First-principles data

compound, symmetry, theory, theoretical band gap [eV]
hexagonal Mn2NiBe3, P6_3/mmc, r2SCAN, 0.0
orthorhombic TlRaCl3, Pnma, r2SCAN, 4.5
hexagonal Ta2ZnC, P6_3/mmc, r2SCAN, 0.0
LiNbO3-type PbNiO3, -, r2SCAN, 0.0